r²SCAN ΔSCF on r²SCAN+rVV10 geometries predicts that a surface O atom (bonded to Si, and to Hf of the adsorbate; level with the adsorbate-free surface's top heavy atom) beside the adsorbed product of the step O-H* + HfCl4 → O-HfCl3* + HCl on amorphous SiO$_{2}$ bearing 4.1 OH groups per square nanometer (θ = 0.69 nm⁻²) (remark: its lab check passed, but had no case like this; one small patch, and a learned potential made the glass; the surface is metastable, as it has a lower form; the product may have lower forms) has an O 1s binding energy (referenced to the vacuum level of the adsorbate-free surface, calibrated to one measured line) of 537.10 eV, an E$_{B}$(O 1s) − E$_{B}$(substrate O 1s) of -1.11 eV, an O 1s BE shift from the substrate line (initial-state part only) of -0.63 eV and an O 1s final-state shift vs. the substrate line of -0.48 eV.